Calculations on NbReS2Se2 (#156) with DFT-LDA (remark: doubtful: it includes the strain energy of another functional's geometry) yield an E_f of -0.70 eV/atom.
With HSE06@PBE, we obtain for HfO8Si2Zr (#38) (at 3 GPa) a calculated bandgap of 4.39 eV.
Calculations on 4H-CGe (+2% biaxial strain in the (0001) plane) with GGA-PBEsol yield a directionally averaged hole effective mass (harmonic mean) of 0.384 m₀, a strain energy E_s of 13.38 meV/atom and an average in-plane stress (tensile positive) of 8.900 GPa.
With SevenNet-l3i5 (machine-learned potential), we obtain for GeN4Sn2 (#11) an incompressibility of 122 GPa.
Calculations on GeO4Zn3 (#160) with DFT-LDA (remark: doubtful: the gap is so narrow that the bands may be crossed or inverted) yield a calculated bandgap of 0.10 eV.
With WC, we obtain for a 2D slab of PbCl2 (lead chloride) (+1.5% biaxial strain in its plane) a strain energy E_s of 1.579 meV/atom and a mean normal membrane stress (tension positive) of 0.315 N/m.
Calculations on In2SeS (R3m) (-0.75% uniaxial strain along [0001]) with PET-OMat-S+D3(BJ) (machine-learned potential) yield a volume per atom of 27.6 Å3/atom.
With WC, we obtain for the Cu-Co compound CuCo2 (#187) a calculated bandgap of 0.00 eV.